DFT results

Task: estimate the GGA-PBEsol result for Cs2AgBr7 (I4/mmm, tetragonal) (remark: doubtful).
Answer: hole eff. mass (directional harmonic avg.) 0.289 m_0

Q: What does HSE06+D3(BJ) give for C14H16Cl2N2O6 (P-1) (remark: doubtful)?
A: The hole eff. mass (directional harmonic avg.) is 5.276 m_0.

Task: estimate the GGA-PBEsol result for CsSn2Br5 (I4/mcm) (-3% uniaxial strain along [110]) (remark: doubtful).
Answer: hole eff. mass (directional harmonic avg.) 1.594 m_0

Q: What does GGA-PBEsol give for ordered MgS0.6Se0.4 (Immm, orthorhombic)?
A: The hole eff. mass (directional harmonic avg.) is 0.566 m_0, the Voigt–Reuss–Hill shear modulus is 50.04 GPa, the Young's modulus (Voigt–Reuss–Hill average) is 121.9 GPa, the Poisson's ratio from the Hill-averaged bulk and shear moduli is 0.218 and the longitudinal acoustic velocity (polycrystalline average) is 6.421 km/s.